| formula | symmetry | theory | near-Fermi-level density of states (DOS, window half-width ≈ 0.4 eV) [states/eV per atom] |
|---|---|---|---|
| Zr2TaNbTe8 | P-3m1 | HSEsol | 0.392 |